{"compound": "trigonal Hg₃Zn₃S₂Te₄", "space_group": "P3m1, #156", "method": "Stillinger-Weber (force field)", "remark": "without LO-TO splitting", "top optical phonon [cm-1]": 392}
{"compound": "rhombohedral Li₃MoO₃F₃", "space_group": "R3, #146", "system": "at a pressure of 1.5 GPa", "method": "r2SCAN", "remark": "without LO-TO splitting", "top optical phonon [cm-1]": 943}
{"compound": "tetragonal Sc₂RuZn₂", "space_group": "I4/mmm, #139", "method": "PET-OMat-S (machine-learned potential)", "remark": "without LO-TO splitting", "top optical phonon [cm-1]": 311}
{"compound": "rhombohedral Pt₃Ag₅", "space_group": "R3̄m, #166", "method": "PET-OMAD-S (machine-learned potential)", "remark": "without LO-TO splitting", "top optical phonon [cm-1]": 202}